{"compound": "Sn_Ni defect at the Σ9 (221)[1-10] symmetric tilt GB in CsCl-type NiAl", "system": "1.35 at/nm² of solute", "method": "r2SCAN", "remark": "not checked against measurements; a lower structure may exist", "energy of segregation from the same kind of site in bulk NiAl to the most stable site (negative if bound) [eV]": -1.95}